formula, theory, Rh-O bond length in the transition state (breaking bond) [Å], modulus of the imaginary harmonic frequency of the transition structure on a rigid slab [cm⁻¹], Bader charge on the adsorbate in the transition state (net) [e], "ZPE correction to E_a,fwd [eV]"
dissociation step *Rh(CO)2 → *Rh(CO) + *CO on the (111) facet of Rh, rev-vdW-DF2, 3.14, 58, -0.35, -0.01